Within PBE+D3(BJ), a sheet of Sn₄SeS₇ in P3m1 (layer count 2) is found to have a mean NN distance of 2.596 Å, a separation of the outermost nuclei along the surface normal of 8.953 Å and a mean interlayer distance of 5.833 Å.
Ta_Nb in NbW₂CN₂ in P3m1 (1 of 4 replaced) was studied in LDA (remark: doubtful: it includes the strain energy of another functional's geometry), where its ΔE_sub equals 0.0 eV.
Within PBEsol, neutral Va_Ge (site 6 of 8) in SiGe₂ in P3m1 (36-atom simulation cell, Ge-rich chemical potentials) (remark: doubtful) is found to have an energy of formation of 2.1 eV.
CrTiZrN₃ (010) in Imm2 (4.4 Å thick film) was studied in r2SCAN, where its total magnetic moment per atom equals 0.5 Bohr magnetons per atom.